Calculated properties

We ran HSE06 on r²SCAN+rVV10 geometries on a PbSnSSe monolayer of the SnS structure type whose top side carries Sn and Se and whose bottom side carries Pb and S (in a form with no polar shift, on the polar form's lattice) (remark: not checked against measurements) and found that its E − E_polar is 6.29 meV per 4-atom cell.

When the reaction O-H* + O-SnMe3* → (O)2SnMe2* + CH4 (later ligand exchange; following O-H* + SnMe4 → O-SnMe3* + CH4; the grafted Sn is bonded to one O of the surface) on OH-functionalized amorphous SiO2 (4.1 groups/nm²) (1.45 nm² cell) is calculated with r²SCAN+rVV10 (remark: one patch of a glass that a learned potential made), the zero-point correction to the reaction barrier is -0.11 eV.

When Si_i in Al7BN8 [No. 8] (an ordered alloy, with the pure elements as reservoirs) is calculated with HSE06 hybrid DFT (remark: a lower state may be missing; not converged with the cell's size; not checked against measurements), the defect formation energy at mid-gap is 2.01 eV, the thermodynamically stable charge state at EF = E_VBM + Eg/2 is 2 e, the defect formation energy of the +2 charge state for EF at the valence band edge is -3.04 eV, the defect formation energy of the +1 charge state for EF at the valence band edge is 0.15 eV, the defect formation energy of the 0 charge state for EF at the valence band edge is 3.76 eV and the defect formation energy of the -1 charge state for EF at the valence band edge is 7.46 eV.

When Hf_Al-Ca_Al in corundum (aluminium oxide) (in its lowest form at each charge) is calculated with DD-r²SCAN (remark: not checked against measurements), the V_rel (q = 0) is 22.1 Å³, the rate of change of formation energy with (001) in-plane biaxial tensile strain at charge 0 is -725 meV/% and the ∂E_form/∂ε for [100] uniaxial loading with free lateral relaxation, tensile strain positive, charge 0 is -256 meV/%.

We ran RPBE on r²SCAN+rVV10 geometries on a parallel-plate capacitor of wurtzite-type Al0.67Sc0.33N(0001) with both Pt(111) plates grounded (8 cation planes thick, ordered alloy with zigzag chains of the rarer cation, fcc Pt strained to fit the film, abrupt single-domain model, with Ta in place of the metal of the electrode's first plane at its top interface) (remark: not checked against measurements; an electrode reconstructed; such voltages were far off in lab checks, mostly with the wrong sign) and found that its Vbi at D = 0 (top electron barrier minus bottom) is -0.66 V.

We ran r²SCAN on r²SCAN+rVV10 geometries on a C atom (bonded to 2 F, and to 3 Mo of the surface) of intact adsorbed CF2 on bare Mo(110) surface (coverage 0.89 per nm²) (remark: at best metastable, as a reacted form is lower) and found that its C Bader charge (ground state) is 0.44 e, its Bader charge of C with the core hole (hole charge included) is -0.06 e and its adsorbate Bader electron gain in the core-hole state (overstates charge transfer) is 0.96.

When an In atom (bonded to 5 O; to 6 O without the defect; 2.47 Å from the defect) at an O vacancy (charge +2; the missing O was bonded to 1 In and 3 Zn; nearest metals Zn at 1.8 Å, In at 2.5 Å, Zn at 2.5 Å, Zn at 2.6 Å and In at 3.3 Å) in amorphous indium zinc oxide with an atomic In:Zn ratio of 1:2 is calculated with r2SCAN meta-GGA (remark: not checked against measurements; a learned potential made the glass; includes a lasting rearrangement of the glass; without the cell's charged background, about 0.2 eV higher per unit of positive charge; with the core hole its sign may differ), the initial-state In 1s binding energy relative to the average for indium in the defect-free film is 0.23 eV and the ΔEB(In 1s, initial state) with respect to the same site in the defect-free cell is 0.21 eV.

When an In atom (bonded to 5 O; 3.75 Å from the defect) at an O vacancy with one H 3.6 Å away (charge -1; as H on metal; the missing O was bonded to 1 In, 2 Ga and 1 Zn; the metals nearest to the vacant site are Ga at 1.3 Å, In at 1.7 Å, Zn at 2.7 Å, Ga at 3.1 Å and Zn at 3.3 Å) in a-In–Ga–Zn–O with cation ratio In:Ga:Zn = 2:1:3 is calculated with r2SCAN meta-GGA (remark: not checked against measurements; a learned potential made the glass; metals trap two of the electrons, and in HSE06 such forms are almost never as stable as charge +1; without the cell's charged background, about 0.2 eV higher per unit of positive charge; with the core hole its sign may differ), the initial-state In 1s binding energy relative to the average for indium in the defect-free film is -0.08 eV and the ΔEB(In 1s, initial state) with respect to the same site in the defect-free cell is -0.39 eV.